Calculated properties

compound & space group & system & theory & calculated band gap [eV] \\
\hline
ScYSe3 & P21/m & on the lattice of ScBiSe3 & r2SCAN50 & 4.5 \\
Sc3NbN4 & Cmmm, orthorhombic & - & HSE06 & 0.0 \\
Rb4BiAsSb4 & Fmm2 & - & TPSSh & 0.6 \\
Ca6Ge2O & Fm-3m & on the lattice of Ca6Sn2O & vdW-DF-cx & 0.4 \\
HfOS & P4/nmm, tetragonal & - & HSE06 & 2.0 \\
ZnTeO4 & P2/c, monoclinic & at p = 4 GPa & HSE06 & 3.0 \\
Cd5Sn3Se8 & R-3m, rhombohedral & +3% (0001) biaxial strain, out-of-plane dimension fixed & HSE06 & 0.0 \\
CsAu3S2 & P-3m1, trigonal & - & PBEsol & 1.7 \\
HfPtO4 & I4_1md, tetragonal & lattice parameters set to GePtO4 values & HSEsol & 3.4 \\
KNaTeBr4Cl2 & C2, monoclinic & - & HSE06 & 3.4 \\
BaTaNbO6 & Cm, monoclinic & [001] axis strained uniaxially by +0.75% & RS-DDH & 6.1 \\
Fe2NiGa & F-43m & on the lattice of Fe2NiSi & HSE06 & 0.0 \\